Simulation summary

Task: estimate the r2SCAN result for Hf2GaC in P63/mmc.
Answer: relative increase in electrical resistivity with temperature at 300 K 0.37 % per K, ρ(77 K) 3.4 μΩ·cm, 8 nm wire resistivity at 300 K along the best of three axes 25 μΩ·cm, current-weighted average electron MFP ⟨ℓ⟩ at 300 K 9.8 nm, Drude relaxation time at 300 K 14 fs and electronic thermal conductivity from the Wiedemann–Franz law at 300 K 38 W/mK

Q: What does HSE06 + SOC give for negative charge carriers (e⁻) in PdSeO3 (palladium selenite) in P21/m?
A: The thermopower at 900 K for a doping level of 1e+18 cm⁻³ is -766 μV K⁻¹, the thermopower at 900 K for a doping level of 1e+19 cm⁻³ is -568 μV K⁻¹, the thermopower at 900 K for a doping level of 1e+20 cm⁻³ is -372 μV K⁻¹ and the thermopower at 900 K for a doping level of 1e+21 cm⁻³ is -191 μV K⁻¹.

Q: What does r2SCAN give for α-tantalum hemicarbide in P-3m1?
A: The mean α_L (1000 K) is 5.3 ×10⁻⁶ K⁻¹ and the mean α_L (1300 K) is 5.4 ×10⁻⁶ K⁻¹.

Task: estimate the r2SCAN result for Cu2B2SeS3 in C2 (remark: without LO-TO splitting).
Answer: highest phonon wavenumber at q = 0 (without LO–TO splitting) 643 cm^-1